DFT results

| Crystal | Space group | System | Method | Remark | Result | experiment |
|---|---|---|---|---|---|---|
| Sn₂ZnMgO₆ | R3, rhombohedral | neutral Sn_Zn defect, 40-atom cell | PBE | - | theoretical largest gap near E_F 1.401 eV; theoretical E_LUMO − E_HOMO 0.777 eV | - |
| A15 GaNb₃ | Pm3̄n, cubic | - | r²SCAN | - | density of states N(E) averaged over approximately E_F ± 0.4 eV 1.147 states/eV per atom | - |
| wurtzite InSb | P63mc | (11-20) surface, 11.4 Å film | WC | doubtful: it includes the strain energy of another functional's geometry | specific surface energy 0.38 J/m² | - |
| CaCsBrCl₂ | P4/mmm, tetragonal | - | PBEsol | doubtful: it includes the strain energy of another functional's geometry | energy of mixing ΔE_mix (reference states: CsCaBr₃ and CsCaCl₃, both in space group Pm3̄m) 2.593 meV per atom | - |
| InSbSe₂Te | - | two-dimensional crystal | HSEsol | doubtful | CBM depth below vacuum 4.60 eV | - |
| GeSb₂Se₂Te₂ | R3m, rhombohedral | P_Se defect (6-fold site), 1 in 8 | r2SCAN+rVV10 | - | cell parameter a 4.079 angstrom; average distance from the impurity site to the 6 nearest atoms 2.880 angstrom; volumetric strain based on volume per atom -1.696 % | - |
| (001) rock-salt magnesium selenide surface | Fm3̄m, cubic | 5.4 Å film | PBEsol | - | theoretical smallest valence-to-conduction band gap at the same k-point 2.560 eV | bulk MgSe (zinc blende, F-43m): band gap 4.05 eV (300 K) |
| (112̄0) AlSc₃N₄ surface | R3̄m, rhombohedral | 7.8 Å film | PBEsol | doubtful: the gap is so narrow that the bands may be crossed or inverted | theoretical band gap E_g 0.14 eV | - |